DFT results

crystal  symmetry  measured  theory  result
sodium indium tungstate (NaInW2O8)  P2/c, monoclinic  -  r2SCAN+rVV10  net magnetic moment μ 0.00 μB/atom
ZnMnCr4S8  F-43m  -  r2SCAN meta-GGA  maximum atomic magnetic moment μ_max 4.07 μB; volume magnetization μ0M 0.32 T; E(lowest non-FM order) − E(FM) -3 meV per magnetic atom
tetragonal silver gallium sulfide  -  shear modulus 19 GPa, Young's modulus 52 GPa  r2SCAN meta-GGA  shear modulus 20 GPa; Young's modulus 55 GPa
zinc-blende ZnSe  F-43m  electron mass 0.142 m_e (from low-temperature measurements)  r2SCAN+rVV10, without spin-orbit coupling, over all directions  effective mass of electrons 0.13 mₑ